Simulation summary

Within r2SCAN+SOC, BaHfAs2 [P63/mmc] is found to have a density of states within about 0.2 eV of the Fermi level of 0.142 states/eV per atom. ScPdCdZn [F-43m] (on the lattice of ScPdAuZn) was studied in mBEEF, where its density of states within about 0.2 eV of the Fermi level equals 0.508 states/eV per atom and its mean Fermi velocity equals 6.008 10⁵ m/s. Within r2SCAN, ZnSn3 [I4/mmm] (remark: doubtful) is found to have a density of states within about 0.2 eV of the Fermi level of 0.453 states/eV per atom and a mean Fermi velocity of 12.10 10⁵ m/s. Within LDA (VWN), YZn2Si2 [C2/m] (cell parameters taken from YAl2Si2) is found to have a density of states within about 0.2 eV of the Fermi level of 0.310 states/eV per atom. Within LDA, Ni3In [I4/mmm] is found to have a density of states within about 0.2 eV of the Fermi level of 1.265 states/eV per atom and a mean Fermi velocity of 2.031 10⁵ m/s. Ni2GeSi [Pmc21] was studied in OFR2, where its density of states within about 0.2 eV of the Fermi level equals 0.264 states/eV per atom. Ti2NbIr [P42/mmc] was studied in WC, where its density of states within about 0.2 eV of the Fermi level equals 1.102 states/eV per atom. Nb2Ni [I4/mcm] (under biaxial strain of +2.4% in the (100) plane) was studied in HSE06, where its density of states within about 0.2 eV of the Fermi level equals 0.788 states/eV per atom, its energy relative to the unstrained cell equals 13.59 meV/atom and its mean in-plane stress, positive in tension equals 6.010 GPa. Within PBEsol, Si5C [P3m1] (under biaxial strain of -0.8% in the (0001) plane) is found to have a density of states within about 0.2 eV of the Fermi level of 0.152 states/eV per atom, an energy relative to the unstrained cell of 1.172 meV/atom and a mean in-plane stress, positive in tension of -1.472 GPa. Within r2SCAN, Fr2ZnF5 [P4/mmm] (+2% uniaxial deformation along [110], cell otherwise fixed) (remark: doubtful: the average over energy may be far from the value at the Fermi level itself, and can even change the other way) is found to have a density of states within about 0.2 eV of the Fermi level of 0.884 states/eV per atom. Ti2PdNiZn2In2 [P-4m2] was studied in LDA, where its density of states within about 0.2 eV of the Fermi level equals 0.539 states/eV per atom. PtNiAl2 [Fm-3m] was studied in GAM, where its density of states within about 0.2 eV of the Fermi level equals 0.404 states/eV per atom, its mean Fermi velocity equals 7.711 10⁵ m/s, its shear modulus (Hill average) equals 62.94 GPa, its Young's modulus (Hill average) equals 167.6 GPa, its elastic constant C11 equals 196.3 GPa and its elastic constant C12 equals 149.7 GPa. CdIr2Sn2 [P-3m1] was studied in HISS, where its density of states within about 0.2 eV of the Fermi level equals 0.287 states/eV per atom, its shear modulus (Hill average) equals 60.79 GPa, its Young's modulus (Hill average) equals 162.0 GPa, its elastic constant C11 equals 227.7 GPa, its elastic constant C12 equals 116.1 GPa and its elastic constant C13 equals 122.5 GPa. anti-CdI2-type Ti2O (shear strain of +1.5% between the [11-20] and [1-100] directions) was studied in HSE12s, where its density of states within about 0.2 eV of the Fermi level equals 0.255 states/eV per atom, its mean Fermi velocity equals 5.271 10⁵ m/s, its energy relative to the unstrained cell equals 1.112 meV/atom and its shear stress equals 2.117 GPa. Within r2SCAN, CaAuSb [P63mc] (uniaxially strained by -1.2% along [1-100]) is found to have a density of states within about 0.2 eV of the Fermi level of 0.064 states/eV per atom, an energy relative to the unstrained cell of 1.119 meV/atom and a uniaxial stress, positive in tension of -1.195 GPa. BaSrMg [Imma] was studied in HSE06, where its density of states within about 0.2 eV of the Fermi level equals 1.072 states/eV per atom. TiAgAl [P63/mmc] was studied in r2SCAN+rVV10, where its density of states within about 0.2 eV of the Fermi level equals 0.893 states/eV per atom. Y2SiTe [I41/amd] was studied in WC, where its density of states within about 0.2 eV of the Fermi level equals 0.196 states/eV per atom. Within PBEsol, SrAg2Ga2 [I4/mmm] is found to have a density of states within about 0.2 eV of the Fermi level of 0.505 states/eV per atom, a shear modulus (Hill average) of 18.74 GPa, a Young's modulus (Hill average) of 51.21 GPa, an elastic constant C11 of 106.8 GPa, an elastic constant C12 of 19.47 GPa and an elastic constant C13 of 62.93 GPa. Within WC, TaAl [I41/amd] is found to have a density of states within about 0.2 eV of the Fermi level of 0.591 states/eV per atom and a mean Fermi velocity of 4.826 10⁵ m/s. Within HSE06, MgGa2Si2 [I4/mmm] (cell parameters taken from MgGa2Al2) is found to have a density of states within about 0.2 eV of the Fermi level of 0.402 states/eV per atom. Within r2SCAN+SOC, Zr2InB2 [Cmmm] is found to have a density of states within about 0.2 eV of the Fermi level of 0.323 states/eV per atom. Within HSE06, In2S [Cmcm] is found to have a density of states within about 0.2 eV of the Fermi level of 0.153 states/eV per atom. PtAu3 [Pm-3m] (on the lattice of PtPd3) was studied in LDA, where its density of states within about 0.2 eV of the Fermi level equals 0.434 states/eV per atom and its mean Fermi velocity equals 7.585 10⁵ m/s. TlInS [Cmcm] (-0.8% biaxial strain in the (001) plane) was studied in HSE06, where its density of states within about 0.2 eV of the Fermi level equals 0.113 states/eV per atom, its energy relative to the unstrained cell equals 0.857 meV/atom and its mean in-plane stress, positive in tension equals -0.571 GPa. Ge2S3Te [Pm] (cell parameters taken from Hf2S3Te) was studied in r2SCAN+D3(BJ), where its density of states within about 0.2 eV of the Fermi level equals 0.207 states/eV per atom. MgVGe [P4/nmm] (P = 2 GPa) was studied in PBEsol, where its density of states within about 0.2 eV of the Fermi level equals 0.519 states/eV per atom. PbCrF6 [R-3] (cell parameters taken from PbMoF6) was studied in MGGAC, where its density of states within about 0.2 eV of the Fermi level equals 0.972 states/eV per atom, its spin polarisation near the Fermi level equals 100 % and its largest spin moment on one atom equals 2.047 μB. Within HSEsol, K2WOCl5 [I4mm] is found to have a density of states within about 0.2 eV of the Fermi level of 0.352 states/eV per atom. Within HSE06, Nb2V2CN3 [P3m1] is found to have a density of states within about 0.2 eV of the Fermi level of 0.335 states/eV per atom. TaPSe [Immm] was studied in r2SCAN, where its density of states within about 0.2 eV of the Fermi level equals 0.319 states/eV per atom, its shear modulus (Hill average) equals 82.38 GPa, its Young's modulus (Hill average) equals 204.3 GPa, its Poisson's ratio (Hill average) equals 0.240, its longitudinal speed of sound in a polycrystal equals 5.119 km/s and its transverse speed of sound in a polycrystal equals 2.995 km/s. Within AM05, PdPtAgIn [I4/mmm] is found to have a density of states within about 0.2 eV of the Fermi level of 0.324 states/eV per atom.